HSE06 with spin–orbit coupling run on Ba2TiSe2S2 (space group I4/mmm), electron transport finished: Seebeck coefficient at 900 K (doping 1e+18 per cm³) = -147 μV/K, Seebeck coefficient at 900 K (doping 1e+19 per cm³) = -212 μV/K, Seebeck coefficient at 900 K (doping 1e+20 per cm³) = -145 μV/K
r2SCAN with spin–orbit coupling run on Ba2InAlO5 (space group P63/mmc), holes finished: Seebeck coefficient at 900 K (doping 1e+18 per cm³) = 815 μV/K, Seebeck coefficient at 900 K (doping 1e+19 per cm³) = 617 μV/K, Seebeck coefficient at 900 K (doping 1e+20 per cm³) = 418 μV/K, Seebeck coefficient at 900 K (doping 1e+21 per cm³) = 216 μV/K
r2SCAN with spin–orbit coupling run on YAuO2 (space group R-3m), electron transport finished: Seebeck coefficient at 900 K (doping 1e+18 per cm³) = -652 μV/K, Seebeck coefficient at 900 K (doping 1e+19 per cm³) = -454 μV/K, Seebeck coefficient at 900 K (doping 1e+20 per cm³) = -260 μV/K, Seebeck coefficient at 900 K (doping 1e+21 per cm³) = -104 μV/K
r2SCAN with spin–orbit coupling run on MgB2C2 (space group Pnnm), holes finished: Seebeck coefficient at 900 K (doping 1e+18 per cm³) = 684 μV/K, Seebeck coefficient at 900 K (doping 1e+19 per cm³) = 487 μV/K, Seebeck coefficient at 900 K (doping 1e+20 per cm³) = 298 μV/K, Seebeck coefficient at 900 K (doping 1e+21 per cm³) = 154 μV/K
r2SCAN with spin–orbit coupling run on Ba4Sn3O10 (space group I4/mmm), holes in the valence band (remark: The holes are so heavy that they may hop rather than move in bands, which the calculation assumes) finished: Seebeck coefficient at 900 K (doping 1e+18 per cm³) = 864 μV/K, Seebeck coefficient at 900 K (doping 1e+19 per cm³) = 666 μV/K, Seebeck coefficient at 900 K (doping 1e+20 per cm³) = 468 μV/K, Seebeck coefficient at 900 K (doping 1e+21 per cm³) = 270 μV/K
r2SCAN with spin–orbit coupling run on Zn(AsF6)F (space group Imma), holes in the valence band finished: Seebeck coefficient at 900 K (doping 1e+18 per cm³) = 765 μV/K, Seebeck coefficient at 900 K (doping 1e+19 per cm³) = 566 μV/K, Seebeck coefficient at 900 K (doping 1e+20 per cm³) = 368 μV/K, Seebeck coefficient at 900 K (doping 1e+21 per cm³) = 171 μV/K
HSE06 with spin–orbit coupling run on BaAg2SnTeS3 (space group P1), holes in the valence band finished: Seebeck coefficient at 900 K (doping 1e+18 per cm³) = 545 μV/K, Seebeck coefficient at 900 K (doping 1e+19 per cm³) = 349 μV/K, Seebeck coefficient at 900 K (doping 1e+20 per cm³) = 167 μV/K
r2SCAN with spin–orbit coupling run on Cu2HfSeS2 (space group C2/m), electron transport (remark: The undoped crystal's own electrons and holes change the coefficient by 10 μV/K or more up to 10¹⁸ per cm³ at 900 K, and the second set's often at heavier doping and lower temperature too. Those values hang on the gap, and on giving electrons and holes the same relaxation time. r2SCAN usually makes a gap too narrow. HSE06 gives these bands a gap of 1.48 eV) finished: Seebeck coefficient at 900 K (doping 1e+18 per cm³) = -448 μV/K, Seebeck coefficient at 900 K (doping 1e+19 per cm³) = -446 μV/K, Seebeck coefficient at 900 K (doping 1e+20 per cm³) = -254 μV/K, Seebeck coefficient at 900 K (doping 1e+21 per cm³) = -71 μV/K
HSE06 with spin–orbit coupling run on Rb3SiF7 (space group P4/mbm), holes in the valence band (remark: The holes are so heavy that they may hop rather than move in bands, which the calculation assumes) finished: Seebeck coefficient at 900 K (doping 1e+18 per cm³) = 884 μV/K, Seebeck coefficient at 900 K (doping 1e+19 per cm³) = 686 μV/K, Seebeck coefficient at 900 K (doping 1e+20 per cm³) = 487 μV/K, Seebeck coefficient at 900 K (doping 1e+21 per cm³) = 286 μV/K
HSE06 with spin–orbit coupling run on Sr2BN2Cl (space group Pnma), holes in the valence band finished: Seebeck coefficient at 900 K (doping 1e+18 per cm³) = 800 μV/K, Seebeck coefficient at 900 K (doping 1e+19 per cm³) = 601 μV/K, Seebeck coefficient at 900 K (doping 1e+20 per cm³) = 403 μV/K, Seebeck coefficient at 900 K (doping 1e+21 per cm³) = 206 μV/K
HSE06 with spin–orbit coupling run on delta-aluminum hydroxide, holes in the valence band (remark: The holes are so heavy that they may hop rather than move in bands, which the calculation assumes) finished: Seebeck coefficient at 900 K (doping 1e+18 per cm³) = 912 μV/K, Seebeck coefficient at 900 K (doping 1e+19 per cm³) = 714 μV/K, Seebeck coefficient at 900 K (doping 1e+20 per cm³) = 515 μV/K, Seebeck coefficient at 900 K (doping 1e+21 per cm³) = 318 μV/K
r2SCAN with spin–orbit coupling run on Sr2Ti6O11N2 (space group Cm), holes in the valence band (remark: The holes are so heavy that they may hop rather than move in bands, which the calculation assumes) finished: Seebeck coefficient at 900 K (doping 1e+18 per cm³) = 809 μV/K, Seebeck coefficient at 900 K (doping 1e+19 per cm³) = 611 μV/K, Seebeck coefficient at 900 K (doping 1e+20 per cm³) = 413 μV/K, Seebeck coefficient at 900 K (doping 1e+21 per cm³) = 219 μV/K
HSE06 with spin–orbit coupling run on KMo3S3 (space group P63/m), holes in the valence band finished: Seebeck coefficient at 900 K (doping 1e+18 per cm³) = -2 μV/K, Seebeck coefficient at 900 K (doping 1e+19 per cm³) = -2 μV/K, Seebeck coefficient at 900 K (doping 1e+20 per cm³) = -3 μV/K
r2SCAN with spin–orbit coupling run on Al4SiO8 (space group C2/m), electron transport finished: Seebeck coefficient at 900 K (doping 1e+18 per cm³) = -524 μV/K, Seebeck coefficient at 900 K (doping 1e+19 per cm³) = -328 μV/K, Seebeck coefficient at 900 K (doping 1e+20 per cm³) = -148 μV/K
HSE06 with spin–orbit coupling run on B2 strontium sulfide, holes in the valence band finished: Seebeck coefficient at 900 K (doping 1e+18 per cm³) = 687 μV/K, Seebeck coefficient at 900 K (doping 1e+19 per cm³) = 489 μV/K, Seebeck coefficient at 900 K (doping 1e+20 per cm³) = 295 μV/K, Seebeck coefficient at 900 K (doping 1e+21 per cm³) = 136 μV/K
HSE06 with spin–orbit coupling run on BaH2TeO2F4 (space group Pmn21), electrons (remark: The electrons are so heavy that they may hop rather than move in bands, which the calculation assumes) finished: Seebeck coefficient at 900 K (doping 1e+18 per cm³) = -817 μV/K, Seebeck coefficient at 900 K (doping 1e+19 per cm³) = -619 μV/K, Seebeck coefficient at 900 K (doping 1e+20 per cm³) = -420 μV/K, Seebeck coefficient at 900 K (doping 1e+21 per cm³) = -218 μV/K